First-principles data

Q: What does MACE-MPA-0 (machine-learned potential) give for MgYLu<sub>2</sub>O (P4/mmm)?
A: The C<sub>44</sub> is 54.50 GPa, the ν (Hill average) is 0.291, the longitudinal acoustic velocity (polycrystalline average) is 4.285 km s⁻¹, the polycrystalline shear wave velocity is 2.326 km s⁻¹ and the elastic-constant Debye temperature T<sub>D</sub> is 276.3 K.

Q: What does PET-OMat-S (machine-learned potential) give for Nb₅MoCN₅ (P3m1)?
A: The C<sub>44</sub> is 172.2 GPa, the ν (Hill average) is 0.248, the longitudinal acoustic velocity (polycrystalline average) is 8.337 km s⁻¹, the polycrystalline shear wave velocity is 4.823 km s⁻¹ and the elastic-constant Debye temperature T<sub>D</sub> is 715.5 K.

Task: estimate the MACE-MPA-0 (machine-learned potential) result for TiGeTe (P4/nmm).
Answer: C<sub>44</sub> 73.48 GPa, ν (Hill average) 0.169, longitudinal acoustic velocity (polycrystalline average) 5.040 km s⁻¹, polycrystalline shear wave velocity 3.182 km s⁻¹ and elastic-constant Debye temperature T<sub>D</sub> 388.0 K

Task: estimate the PET-OMat-S (machine-learned potential) result for La<sub>2</sub>Ge<sub>2</sub>Te (R-3m).
Answer: C<sub>44</sub> 34.25 GPa, ν (Hill average) 0.368, longitudinal acoustic velocity (polycrystalline average) 3.385 km s⁻¹, polycrystalline shear wave velocity 1.549 km s⁻¹ and elastic-constant Debye temperature T<sub>D</sub> 170.4 K

Task: estimate the SevenNet-l3i5+D3(BJ) (machine-learned potential) result for NaPbTlBr6 (P312).
Answer: C<sub>44</sub> 6.62 GPa, ν (Hill average) 0.366, longitudinal acoustic velocity (polycrystalline average) 2.396 km s⁻¹, polycrystalline shear wave velocity 1.102 km s⁻¹ and elastic-constant Debye temperature T<sub>D</sub> 115.4 K

Q: What does PET-OMAD-S (machine-learned potential) give for ScGa<sub>4</sub>AlN<sub>6</sub> (P3m1)?
A: The C<sub>44</sub> is 54.40 GPa, the ν (Hill average) is 0.301, the longitudinal acoustic velocity (polycrystalline average) is 7.359 km s⁻¹, the polycrystalline shear wave velocity is 3.925 km s⁻¹ and the elastic-constant Debye temperature T<sub>D</sub> is 575.3 K.

Task: estimate the MACE-MPA-0 (machine-learned potential) result for SrAg<sub>2</sub>Sn<sub>3</sub> (P6/mmm).
Answer: C<sub>44</sub> 6.16 GPa, ν (Hill average) 0.383, longitudinal acoustic velocity (polycrystalline average) 2.877 km s⁻¹, polycrystalline shear wave velocity 1.252 km s⁻¹ and elastic-constant Debye temperature T<sub>D</sub> 140.2 K

Q: What does DFT (PBEsol) give for In6PBi4Sb (P3m1)?
A: The C<sub>44</sub> is 13.62 GPa, the ν (Hill average) is 0.319, the longitudinal acoustic velocity (polycrystalline average) is 3.046 km s⁻¹, the polycrystalline shear wave velocity is 1.571 km s⁻¹ and the elastic-constant Debye temperature T<sub>D</sub> is 159.9 K.

Q: What does SevenNet-l3i5 (machine-learned potential) give for KIrSe2 (P-3m1)?
A: The C<sub>44</sub> is 18.12 GPa, the ν (Hill average) is 0.317, the longitudinal acoustic velocity (polycrystalline average) is 3.667 km s⁻¹, the polycrystalline shear wave velocity is 1.899 km s⁻¹ and the elastic-constant Debye temperature T<sub>D</sub> is 218.6 K.

Task: estimate the SevenNet-l3i5 (machine-learned potential) result for LaRuRhP₂ (I4̄m2).
Answer: C<sub>44</sub> 12.60 GPa, ν (Hill average) 0.370, longitudinal acoustic velocity (polycrystalline average) 4.240 km s⁻¹, polycrystalline shear wave velocity 1.925 km s⁻¹ and elastic-constant Debye temperature T<sub>D</sub> 246.8 K

Task: estimate the SOGGA result for BSi<sub>2</sub>As (I-42d).
Answer: C<sub>44</sub> 101.0 GPa, ν (Hill average) 0.212, empirically estimated Vickers hardness 12.33 GPa, longitudinal acoustic velocity (polycrystalline average) 7.794 km s⁻¹, polycrystalline shear wave velocity 4.711 km s⁻¹ and elastic-constant Debye temperature T<sub>D</sub> 615.2 K

Task: estimate the BEEF-vdW result for TiRhCuAl (F-43m).
Answer: C<sub>44</sub> 84.62 GPa, ν (Hill average) 0.353, longitudinal acoustic velocity (polycrystalline average) 5.641 km s⁻¹, polycrystalline shear wave velocity 2.689 km s⁻¹ and elastic-constant Debye temperature T<sub>D</sub> 371.4 K